First-principles data

crystal  symmetry  case  functional  remark  result
GeBiSbTe4  R3m  -  rev-vdW-DF2  -  atomic volume 31.9 Å^3/atom
ZrBaTe6  Amm2  -  vdW-DF-cx  -  density of states within about 0.2 eV of the Fermi energy 0.390 states/eV per atom
Al2InSc2N5  C2/m  (110)-oriented surface, 11.7 Å slab  GGA-PBE  -  average nearest-neighbor distance 2.008 Å; z_max − z_min of the slab's atomic positions 11.13 Å; min. internuclear distance 1.872 Å
Sb2S3  R-3m  freestanding sheet, 3-layer  optB88-vdW  -  electron affinity (EA) 5.66 eV
IrSbS  Pmn21  selenium atom occupying a sulfur lattice site (Se_S), site fraction 1/8  r²SCAN  doubtful: it includes the strain energy of another functional's geometry  ΔE_sub 0.16 eV
Fe3Mn3Ge2  Amm2  -  MACE-MPA-0 (machine-learned potential)  -  bulk modulus B 95 GPa
TiZr2HfSe8  P2/m  -  r²SCAN+D3(BJ)  -  atomic volume 24.5 Å^3/atom
trigonal Se  -  neutral interstitial oxygen atom (O_i), 27-site supercell, all Δμ = 0 relative to the elemental phases  GGA-PBEsol  doubtful  energy of formation 0.17 eV
CrCsAsPTe7  P1  -  GGA-PBE  doubtful: the gap is so narrow that the bands may be inverted  conduction-band effective mass 0.35 m_e
PtCo2Fe  C2/m  -  DFT-LDA  without LO-TO splitting  top zone-centre optical mode 271 cm-1
Hg6Cd2SSeTe6  Pm  -  r²SCAN  -  density ρ 7.157 g/cm3; average nearest-neighbor distance 2.727 Å; lattice parameter along the a axis 6.417 Å; b 9.118 Å; c-axis lattice parameter 9.140 Å; lattice angle β of the conventional cell 90.03 degrees
hexagonal Ta5Si3  P63/mcm  -  r²SCAN  -  density of states within about 0.4 eV of the Fermi energy 0.575 states/eV per atom